First-principles data

compound, symmetry, case, functional, remark, result, measured
delafossite PdCoO2, R-3m, "(11-20) surface, 5.6 Å film", DFT (LDA), -, average nearest-neighbor distance 1.852 angstrom; slab thickness between the outermost nuclei 4.125 angstrom; smallest interatomic separation 1.805 angstrom, -
alpha-LiAlO2, R-3m, "neutral Al vacancy, 64-atom cell", DFT-PBEsol, -, average nearest-neighbor outward relaxation at the defect site 0.124 angstrom; maximum host-atom displacement Δr_max 0.125 angstrom, -
Cd2SbAuTe5, P3m1, "neutral Cd-on-Sb antisite, 36-atom cell", DFT (LDA), -, D(E) averaged from about 0.4 eV below to about 0.4 eV above E_F 0.437 states/eV per atom, -
Sc2Ge2S5, P-3m1, "nanosheet, 1 ML", PET-OMAD-S (machine-learned potential), doubtful: it includes the strain energy of another functional's geometry, formation energy per atom -1.16 eV atom⁻¹, -
hcp Y, P63/mmc, "(11-20) surface, 10.8 Å film", DFT-PBEsol, -, D(E) averaged from about 0.2 eV below to about 0.2 eV above E_F 1.939 states/eV per atom, -
(11-20) MgZnO2 surface, R-3m, film 6.0 angstroms in thickness, DFT-PBEsol, -, EA 4.02 eV, -
WAlN2, P3m1, -, DFT-PBEsol, without LO-TO splitting, highest-frequency Γ mode without LO–TO splitting 771 cm-1, -
WMo2S6, -, nanosheet, DFT-PBEsol, -, VBM depth below vacuum 5.93 eV, -
(010) Zn5S2Se2Te surface, Imm2, film 4.0 angstroms in thickness, DFT-r2SCAN, -, VBM depth below vacuum 5.39 eV, -
Ga4TeSeS2, P3m1, "Sb substituting for Te, 1 in 4", PBE+D3(BJ), -, substitutional energy 0.88 eV, -
Y2ScAlO6, R3, "neutral vacant O site (Va_O) (next to 1 Al, 1 Sc and 2 Y), 40-atom simulation cell", DFT-HSE06, -, calculated widest band gap in the vicinity of the Fermi level 3.456 eV; calculated gap between the highest occupied and lowest unoccupied levels 2.466 eV, -
ZrB2, Cmmm, -, DFT-r2SCAN, -, D(E) averaged from about 0.4 eV below to about 0.4 eV above E_F 0.091 states/eV per atom, -
orthorhombic tridymite (SiO2), C2221, "(110) surface, film 13.1 angstroms in thickness", HSE06@PBE, -, EA 4.19 eV, SiO2 (phase not stated): electron affinity = 0.9 eV
CoRuPt2Ni4Si8, Cm, -, PET-OMat-S (machine-learned potential), -, formation energy per atom -0.54 eV atom⁻¹, -
GeSiO4, Pmn21, "(100) surface, 8.4 Å film", DFT-PBEsol, -, VBM depth below vacuum 6.88 eV, -
AsPS3, P21/c, "nanosheet, 2 ML", PBE+D3(BJ), -, average nearest-neighbor distance 2.169 angstrom; geometric thickness (center to center of the outermost atoms) 7.584 angstrom; average layer-to-layer distance 4.730 angstrom, -